Y12Ni7 (Im-3) by r²SCAN → largest atomic magnetic moment 0.19 μB, magnetization 0.11 T, spin polarization ratio at the Fermi energy (absolute value) 15 %, energy gain of the FM state over the most stable alternative spin configuration 43 meV per magnetic atom
Cs2UI4Br2 (I4/mmm) by r2SCAN+rVV10 → largest atomic magnetic moment 2.01 μB, magnetization 0.00 T, energy gain of the FM state over the most stable alternative spin configuration -1.1 meV per magnetic atom
cobalt metaphosphate (I4122) by GGA-PBE → largest atomic magnetic moment 2.44 μB, magnetization 0.00 T, energy gain of the FM state over the most stable alternative spin configuration -2.7 meV per magnetic atom
Mn2Co3CuAl2 (Pn-3m) by r²SCAN → largest atomic magnetic moment 3.29 μB, magnetization 1.21 T, spin polarization ratio at the Fermi energy (absolute value) 63 %, energy gain of the FM state over the most stable alternative spin configuration 79 meV per magnetic atom
CrTiF6 (Imma) by r2SCAN+U → largest atomic magnetic moment 2.45 μB, magnetization 0.34 T, energy gain of the FM state over the most stable alternative spin configuration 1 meV per magnetic atom
MnB2O4 (I-42d) by r2SCAN+U → largest atomic magnetic moment 4.40 μB, magnetization 0.00 T, energy gain of the FM state over the most stable alternative spin configuration -4 meV per magnetic atom
Cs2Pd3ZrF12 (R-3m) by r²SCAN → largest atomic magnetic moment 1.39 μB, magnetization 0.07 T, energy gain of the FM state over the most stable alternative spin configuration -35 meV per magnetic atom
MnCo3Ge2 (Immm) by r²SCAN → largest atomic magnetic moment 3.37 μB, magnetization 1.02 T, spin polarization ratio at the Fermi energy (absolute value) 54 %, energy gain of the FM state over the most stable alternative spin configuration 92 meV per magnetic atom
chromium tantalate (I41md) by r2SCAN+U → largest atomic magnetic moment 2.44 μB, magnetization 0.00 T, energy gain of the FM state over the most stable alternative spin configuration -0.7 meV per magnetic atom
U2HfO6 (P21/m) by r²SCAN → largest atomic magnetic moment 1.64 μB
Zr2Mn (I4/mcm) by GGA-PBE → largest atomic magnetic moment 1.41 μB, magnetization 0.00 T, spin polarization ratio at the Fermi energy (absolute value) 0.0 %, energy gain of the FM state over the most stable alternative spin configuration -26 meV per magnetic atom
LiLaMnTe3 (P6322) by r²SCAN → largest atomic magnetic moment 4.51 μB, magnetization 0.00 T, energy gain of the FM state over the most stable alternative spin configuration -33 meV per magnetic atom
AgPbCuMn2Te4 (Cmc21) by r²SCAN → largest atomic magnetic moment 4.28 μB, magnetization 0.00 T, energy gain of the FM state over the most stable alternative spin configuration -67 meV per magnetic atom
Na3YbF6 (P21/c) by r²SCAN → largest atomic magnetic moment 0.96 μB, magnetization 0.08 T, energy gain of the FM state over the most stable alternative spin configuration 0.0 meV per magnetic atom
CuNi3O6 (R3) by r²SCAN → largest atomic magnetic moment 1.33 μB, magnetization 0.13 T, spin polarization ratio at the Fermi energy (absolute value) 100 %, energy gain of the FM state over the most stable alternative spin configuration -24 meV per magnetic atom
SrMn2SiP (P4/mmm) by r²SCAN → largest atomic magnetic moment 3.58 μB, magnetization 0.00 T, spin polarization ratio at the Fermi energy (absolute value) 0.0 %, energy gain of the FM state over the most stable alternative spin configuration -263 meV per magnetic atom